DFT results

compound  space group  method  N(EF) [per eV per atom]
Pd6In2P  P-62m, No. 189  r2SCAN meta-GGA  0.33
RuRh2Pt  R-3m, No. 166  r2SCAN meta-GGA  0.93
TiPdCuGa  F-43m  r2SCAN meta-GGA  0.43
CaNiRuAs2  I-4m2, No. 119  r2SCAN meta-GGA  0.58
V5Ge  Cmmm  r2SCAN meta-GGA  0.87
Ni3PdCu  C2/m, No. 12  r2SCAN meta-GGA  0.96
AuNb2Se4  P3m1, No. 156  r2SCAN+rVV10  0.48
La2HfPd9  P4/mmm, No. 123  r2SCAN meta-GGA  0.22
NiPt  P-1  r2SCAN meta-GGA  0.89
Pt2Al  Pmma, No. 51  r2SCAN meta-GGA  0.17
Ag2Zn4Al3  P3m1, No. 156  r2SCAN meta-GGA  0.28
SmRh2Si2  I4/mmm, No. 139  r2SCAN meta-GGA  0.45
Ca2Ag5Al5  Amm2, No. 38  r2SCAN meta-GGA  0.27
BaMnAl4  Pmma, No. 51  r2SCAN meta-GGA  0.29
Sr4Zn3Sb8  I-42m  r2SCAN+rVV10  0.56
CuHfSnS3  Pmma, No. 51  r2SCAN+rVV10  0.21
TiAgAuZn  F-43m  r2SCAN meta-GGA  0.46
KNa2ZnF6  P21/c, No. 14  r2SCAN meta-GGA  0.47
CaLaPd2Cu2  P-3m1, No. 164  r2SCAN meta-GGA  0.30
ordered Mg2RuGe0.5Si0.5  P-6m2, No. 187  r2SCAN meta-GGA  0.55
Tl2MnU2Se6  C2/m  r2SCAN+rVV10  0.21
Ba3Au4In4  I-43m, No. 217  r2SCAN meta-GGA  0.94
Ti2Fe21B6  Fm-3m, No. 225  r2SCAN meta-GGA  0.63
Co4AlSe8  F-43m  r2SCAN meta-GGA  0.82
Ag3Zn4Al2  C2/m, No. 12  r2SCAN meta-GGA  0.28
ordered Sc3Ga1.5Al0.5  P21/m, No. 11  r2SCAN meta-GGA  0.62
Sc3TaNb2C6  C2/m, No. 12  r2SCAN meta-GGA  0.13
FrInTe  Cmcm, No. 63  r2SCAN+rVV10  0.040
FrCoAmSe3  Cmcm  r2SCAN+rVV10  0.42
V4Fe4Ir5  I4/m, No. 87  r2SCAN meta-GGA  0.81
ZrCo4Ga  F-43m, No. 216  r2SCAN meta-GGA  1.41
NiIrSn2  Pnnm, No. 58  r2SCAN meta-GGA  0.42